When the (011) surface of NbWO4 [P21] is calculated with r²SCAN (remark: may be polar), the surface formation energy is 1.52 J m-2.
We ran r²SCAN+rVV10 on sodium aluminate(101) surface [I-42d] and found that its surface formation energy is 1.59 J m-2.
We ran PBEsol on CoRe3(211) surface [Pm-3n] (spin polarization neglected) and found that its surface formation energy is 3.19 J m-2.
When TaMn2Ba4SbO11F(213) surface [I4mm] is calculated with r²SCAN, the surface formation energy is 1.15 J m-2.
We ran r²SCAN on Fe9Ge(110) surface [C2] and found that its surface formation energy is 2.14 J m-2.
When the (20-3) surface of AgScS2 [C2] is calculated with r²SCAN (remark: perhaps lowered by a distortion), the surface formation energy is 0.51 J m-2.
When the (121) surface of Sc3Co4Pd2In2Sn [Immm] is calculated with r²SCAN, the surface formation energy is 1.71 J m-2.
When RuCo3Mn3Hf(02-21) surface [R-3m] is calculated with r²SCAN, the surface formation energy is 2.24 J m-2.